bare Si0.5Ge0.5(100), with buckled dimers (p(2×2)), Cl atom (bonded to Si of the surface) of reacted TiCl4 (split into Cl3Ti (on Ge and Si) and Cl (on Si)), coverage 0.82 per nm² | r²SCAN+rVV10 (remark: one random arrangement of the alloy; other products may be lower) | adsorbate–surface Cl–Si bond length 2.09 Å | z coordinate relative to the highest non-hydrogen atom of the slab without adsorbate 1.5 Å
amorphous In-Ga-Zn oxide (In:Ga:Zn = 3:1:1), In atom (bonded to 5 O at 2.14 to 2.20 Å), defect-free, quenched sample 5 | r²SCAN with semicore states (remark: such values missed their lab check, which had only other elements; a learned potential made the glass) | ¹¹⁵In NQCC (C_Q) 237 MHz